Computed values

When the point defect Pt_Pd in monoclinic Al8 Pd4 Sr1 (C2/m) (substitution level 1/8) is calculated with OFR2 (remark: doubtful: it includes the strain energy of another functional's geometry), the substitution energy is -0.5 eV.
When rhombohedral Fe6 Ga1 (R-3m) is calculated with r2SCAN+rVV10, the density of states within about 0.2 eV of the Fermi level is 0.467 states/eV per atom, the spin polarisation near the Fermi level is -26.38 % and the largest spin moment on one atom is 2.778 μB.
We ran HSE06 on a (0 0 1) slab of tetragonal Ba4 In2 O1 (I41/amd) (22.8 Å thick film) (remark: doubtful: it includes the strain energy of another functional's geometry) and found that its surface energy is 0.5 J/m².
We ran MACE-MPA-0 (machine-learned potential) on trigonal Ba5 Nb2 O15 Ta2 (P3m1) and found that its transverse speed of sound in a polycrystal is 2.819 km/s and its elastic Debye temperature is 379.7 K.
When anti-CdI2-type Ti2O is calculated with AM05, the density of states within about 0.4 eV of the Fermi level is 0.414 states/eV per atom.
We ran r2SCAN+SOC on the neutral point defect Al_La in tetragonal Ag3 Al4 Ga1 La2 (P-4m2) (30 atoms per supercell, pure elements as reference) (remark: doubtful: it includes the strain energy of another functional's geometry) and found that its defect formation energy is 3.8 eV.
When the (001) surface of orthorhombic CsO4I (Pnma) (21.6 Å film) is calculated with PET-OMat-S (machine-learned potential), the surface energy is 0.1 J/m².
When rhombohedral Bi1 La1 O6 Pb1 Sn1 (R3) is calculated with r2SCAN, the bulk modulus is 85 GPa.
We ran PBEsol on the neutral point defect V_C in hexagonal Am1 C1 O5 Rb1 (P63/mmc) (48 atoms per supercell, pure elements as reference) (remark: doubtful) and found that its defect formation energy is 5.8 eV.
We ran r2SCAN on a (1 0 1) slab of tetragonal Cu2 Se4 Si1 (I-42m) (18.9 Å thick film) and found that its surface energy is 0.3 J/m².
We ran HISS on a (0 0 1) slab of orthorhombic O2 Sn1 (Pnma) (5.6 Å thick film) and found that its electron affinity is 5.9 eV. In experiments on O2 Sn1 (P42/mnm), the electron affinity is 4.8 eV.
When a (0 0 1) slab of monoclinic Cu1 Ga1 Mg4 (C2/c) (9.5 Å thick film) is calculated with PBEsol, the density of states within about 0.2 eV of the Fermi level is 0.424 states/eV per atom.
When the neutral point defect V_Ga in orthorhombic Bi1 Ga1 O3 (Pnma) (calculated in a cell of 40 atoms) is calculated with r2SCAN, the mean outward shift of the defect site's first shell of neighbours is 0.189 Å and the largest shift of a host atom is 0.532 Å.
When IrRuPt8Ni2Si8 (Pm) is calculated with PET-OMat-S (machine-learned potential), the volume is 15 Å³ per atom.
When triclinic Al1 Bi4 Ga3 S8 (P-1) is calculated with MACE-MPA-0 (machine-learned potential), the energy of formation is -0.5 eV per atom.
When the neutral point defect V_N (next to 1 In, 4 Sc and 1 Y) in tetragonal In1 N8 Sc5 Y2 (P4/mmm) (32 atoms per supercell, pure elements as reference) is calculated with r2SCAN, the defect formation energy is 3.3 eV.
When monoclinic Cl4 Na1 O1 Os1 (C2/m) is calculated with rev-vdW-DF2, the volume is 21 Å³ per atom.
We ran rev-vdW-DF2 on a free-standing 2D crystal of orthorhombic C1 Cu1 N2 (Cmcm) (1-layer slab) and found that its cleavage energy is 0.5 J/m².
When the neutral point defect Se_i in hexagonal S1 Se1 Sn1 (P63mc) (24 atoms per supercell, pure elements as reference) is calculated with r2SCAN-L (remark: doubtful: it includes the strain energy of another functional's geometry), the defect formation energy is 2.1 eV.
We ran r2SCAN+SOC on a (1 0 0) slab of monoclinic Al2 Pd8 Sb1 (C2/m) (13.2 Å thick film) and found that its calculated band gap is 0.0 eV.
We ran rev-vdW-DF2 on substitutional vanadium on the Mn site in trigonal Mn2 O6 Pb1 (P-31m) (substitution level 1/6) (remark: not the ground state; doubtful: it includes the strain energy of another functional's geometry) and found that its substitution energy is -2.8 eV.
We ran r2SCAN on a free-standing 2D crystal of Mo1 Re1 Se6 Ta1 and found that its ionization potential is 5.3 eV.
When orthorhombic Fe8 Ge1 Si3 Zr2 (Amm2) is calculated with HSE06 (remark: doubtful), the energy of mixing from ZrFe4Si2 and ZrFe4Ge2 in the P42/mnm structure is 0.455 meV/atom.
We ran PBEsol on Ta5NbW (Cm) and found that its density of states within about 0.4 eV of the Fermi level is 1.142 states/eV per atom and its energy of mixing from Ta6W and Nb6W in the C2/m structure is -6.130 meV/atom.